First-principles data

Formula & Symmetry & Theory & Result \\
\hline
Hg$_2$SeTe & #59 & r²SCAN & ΔE$_f$ -0.1 eV per atom \\
SnAg$_2$SbBi$_2$ & #8 & HSE06 & theoretical E$_g$ 0.0 eV \\
BaSr$_3$Hf$_4$O$_{12}$ & #38 & MN12-SX & theoretical smallest direct gap 5.646 eV \\
A15 Nb$_3$Ge & - & GGA-PBEsol & DOS within ~0.2 eV of E$_F$ 1.403 states/eV per atom \\